r²SCAN+D3(BJ) run on Pt₃V₂Se₅Te₅ (space group P1), neutral Pt vacancy (site 1 of 3), 30-atom cell, from the pure elements finished: E_form = 2.00 eV
HSE06 hybrid DFT run on Mo₄Ta₅Hf(110) surface (space group P4/mmm), 6.8 Å film finished: calculated Eg = 0.00 eV
r2SCAN meta-GGA run on Sc₂Se₃(010) surface (space group P2₁/m), 5.7 Å film finished: ionization potential = 5.62 eV
rVV10 run on YMg₆Ca₂ (space group P6/mmm) finished: DOS near EF (about ±0.4 eV) = 0.846 states/eV per atom
MS-B86bl run on GaCuNiLa(112̄0) surface (space group R3m), 8.4 Å film finished: workfunction = 3.44 eV
r2SCAN meta-GGA run on Ge11C (space group C2) finished: minimum nearest-neighbour distance = 2.078 Å
r2SCAN meta-GGA run on Cu₂Pt₉Fe (space group P4/mmm) (remark: not the ground state) finished: length of lattice vector a = 3.874 Å, lattice parameter c = 11.59 Å
DFT (PBEsol) run on Fe3Pt13 (space group Amm2), neutral Pt vacancy (site 1 of 7), 32-atom cell, Fe-rich finished: E_form = 1.25 eV
rev-vdW-DF2 run on Mg2Ir3Sb (space group P-3m1), (10-10) surface, 7.7 Å film finished: workfunction = 4.55 eV
r2SCAN meta-GGA run on Ga₂Se₃ (space group I4₁md), neutral Se-on-Ga antisite, 40-atom cell finished: calculated energy gap between occupied and unoccupied states = 0.758 eV
HSE06 hybrid DFT run on In₃Rh₂Hf₃ (space group P31m), substitutional Ga impurity at the In site, 1 in 18 finished: DOS near EF (about ±0.4 eV) = 0.339 states/eV per atom
HSE06 hybrid DFT run on NiAs-type AlAs (space group P63/mmc), S substituting for As, 1 in 18 (remark: doubtful) finished: DOS near EF (about ±0.4 eV) = 0.083 states/eV per atom
vdW-DF3-opt1 run on CoScP (space group Pnma), neutral interstitial H, 24-atom cell finished: DOS near EF (about ±0.4 eV) = 0.650 states/eV per atom
r2SCAN meta-GGA run on ordered Sn₀.₄Ge₀.₆S₀.₂Te₀.₁Se₀.₇ (space group Pm) (remark: doubtful: it includes the strain energy of another functional's geometry) finished: excess enthalpy over a mechanical mixture of R3m Sn₂Ge₃SSe₄ and R3m Sn₂Ge₃STe₄ = 3.321 meV per atom
HSE06 hybrid DFT run on AgAuSr (space group Pnma), substitutional Ba impurity at the Sr site, 1 in 8 finished: DOS near EF (about ±0.4 eV) = 0.294 states/eV per atom
DFT (PBEsol) run on HgCd₂Te₃(100) surface (space group Pmn2₁), 6.9 Å film finished: ionization potential = 5.12 eV